DFT results

* tetragonal HfTiO4 (hafnium titanate) in #119: LDA calculated lowest direct bandgap 2.396 eV
* hexagonal SnGaMn6 in #187: PET-OMat-S (machine-learned potential) (remark: not the ground state) incompressibility 80 GPa